Crystal  Method  Remark  Result
H3Ge-NHSiH3 bond activation by insertion of AlF  OrbMol (a learned potential, on PBE0 structures)  -  binding energy of the pre-reaction complex 24.35 kJ/mol; barrier to insertion 55.57 kJ/mol; energy change of the reaction -161.60 kJ/mol
Si hopping along O-Si⁴⁺-O in amorphous SiO2, model A (around 79: Si-O-Si 137° and 138°) at +2.0% strain  r²SCAN (VASP, on a learned potential's structure)  -  energy difference for the hop (final minus initial) -0.153 eV; migration barrier Em 2.05 eV
form II of the (31-40) grain boundary in Ru  PET-MAD (a learned potential)  -  boundary energy γ 1.72 J m⁻²; excess volume Vex 0.285 Å
O_ads on Ni(111) covered with one monolayer of Co (strain = +2%)  r²SCAN (our DFT code)  may be unconverged  work function shift at 1/4 ML coverage 0.56 eV
a Σ3(111) grain boundary in Mo with S in hole 1  r²SCAN (CP2K, on a learned potential's structure)  -  area-specific resistance (ASR) 1.024 fΩ m²
Cu Σ3(112) grain boundary with S at interstitial site 1 (2-fold supercell)  PET-MAD (a learned potential)  -  segregation energy per defect -0.262 eV; boundary energy γ 0.521 J m⁻²; excess volume Vex 0.731 Å
selenium dopant occupying germanium site 1, surrounded by 1 Ti, 3 Ge and 1 Si, in the film of an a-Ti0.50(Si,Ge)0.50-on-Si0.5Ge0.5 contact (sample 1)  PET-MAD (a learned potential, unrelaxed)  -  ΔE_seg (bulk reference) -1.02 eV
H3Si-NHSiH3 bond activation by insertion of AlH  ωB97M-V (PySCF, def2-TZVPD)  -  binding energy of the pre-reaction complex 49.17 kJ/mol; barrier to insertion 38.84 kJ/mol; energy change of the reaction -158.54 kJ/mol